Calculated properties

r²SCAN gives an α-In2Se3-type Al2Te3 monolayer (in a form with sixfold metals and the middle anion off-centre, on its own relaxed lattice) (remark: not checked against measurements) an energy relative to the polar form of 134.64 meV per 5-atom cell.

GGA-PBEsol predicts that single-layer α-In2Se3-structured AlGaTe3 with atomic planes Te/Al/Te/Ga/Te from the bottom up (E(reversed) − E(polar, fourfold metal below), reversed form on its own relaxed lattice) (remark: not checked against measurements; rough, as the gap is nearly or fully closed; the gap closes away from the polar form, so it's sensitive to the k-mesh; the polar form is unstable) has an energy relative to the polar form of -403.36 meV per 5-atom cell.

GGA-PBEsol predicts that α-In2Se3-type In2Se2Te QL, atomic order Se-In-Se-In-Te (bottom first) (AbBaC-stacked polar form on its own relaxed lattice, the reference polar form having its fourfold metal below) (remark: not checked against measurements; rough, as the gap is nearly or fully closed; the gap closes away from the polar form, so it's sensitive to the k-mesh) has an energy relative to the polar form of 11.10 meV per 5-atom cell.

LDA predicts that α-In2Se3-type Ga2Se2Te QL, atomic order Se-Ga-Se-Ga-Te (bottom first) (AbBaC-stacked polar form on its own relaxed lattice, the reference polar form having its fourfold metal below) (remark: not checked against measurements; rough, as the gap is nearly or fully closed; the gap closes away from the polar form, so it's sensitive to the k-mesh) has an energy relative to the polar form of 18.61 meV per 5-atom cell.